Simulation summary

rhombohedral Ba2NF (10-14) covered by tetragonal AlInAs2 (100) [zincblende (110)] by r2SCAN+rVV10 with HSE06 band edges → Ev(film) - Ev(substrate) 0.20 eV, Ec(film) - Ec(substrate) -0.24 eV
P-43n Ag3PO4(110) on P-4m2 InGaAs2(100) [zincblende (110)] by r2SCAN+rVV10 with HSE06 band edges → Ev(film) - Ev(substrate) -0.75 eV, Ec(film) - Ec(substrate) 0.46 eV
trigonal Pr2O2S (0001) covered by monoclinic YTaO4 (010) by r2SCAN+rVV10 with HSE06 band edges (remark: 4f levels left out) → Ev(film) - Ev(substrate) -2.30 eV, Ec(film) - Ec(substrate) -0.55 eV
Fm-3m PbSe(111) on Pc Ag2ZnSiS4(010) by r2SCAN+rVV10 with HSE06 band edges → Ev(film) - Ev(substrate) 2.26 eV
orthorhombic Si2N2O (110) covered by orthorhombic InGaN2 (010) [wurtzite (10-10)] by r2SCAN+rVV10 with HSE06 band edges → Ev(film) - Ev(substrate) 1.44 eV, Ec(film) - Ec(substrate) -3.62 eV
orthorhombic Ta3I7 (001) covered by cubic SrS (100) by r2SCAN+rVV10 with HSE06 band edges → Ev(film) - Ev(substrate) 0.45 eV, Ec(film) - Ec(substrate) 2.62 eV
HfO2 (001) (Pbca) covered by cubic In2O3 (100) by r2SCAN+rVV10 with HSE06 band edges → Ev(film) - Ev(substrate) 0.75 eV, Ec(film) - Ec(substrate) -2.66 eV
orthorhombic Ba2ZnSb2 (010) covered by matlockite-type BaHCl (001) by r2SCAN+rVV10 with HSE06 band edges → Ev(film) - Ev(substrate) -3.22 eV, Ec(film) - Ec(substrate) 0.60 eV
I-42d AgInS2(103) on I-42d CuGaSe2(103), fit 3 by HSE06 hybrid DFT (remark: not checked against measurements) → Ev(film) - Ev(substrate) -0.66 eV, Ec(film) - Ec(substrate) -0.57 eV
orthorhombic BiNbO4 (010) covered by orthorhombic ScAlN2 (100) [wurtzite (11-20)] by r2SCAN+rVV10 with HSE06 band edges → Ev(film) - Ev(substrate) 1.97 eV, Ec(film) - Ec(substrate) 2.04 eV
chalcopyrite AgGaTe2 (110) covered by tetragonal AgInSe2 (110) by r2SCAN+rVV10 with dielectric-dependent hybrid r2SCAN band edges (remark: not checked against measurements) → Ev(film) - Ev(substrate) -0.58 eV, Ec(film) - Ec(substrate) -0.69 eV
Fm-3m PbSe(110) on Pnma YScO3(100) by r2SCAN+rVV10 with HSE06 band edges → Ev(film) - Ev(substrate) 2.68 eV